At the DFT (r2SCAN) level, Ga₂InSc (space group #123) shows an interband ε2 (0.5 eV) of 33, an interband ε2 (0.75 eV) of 14, an interband ε2 (1 eV) of 26, an interband ε2 (1.25 eV) of 40, an interband ε2 (1.5 eV) of 41 and an interband ε2 (2 eV) of 34.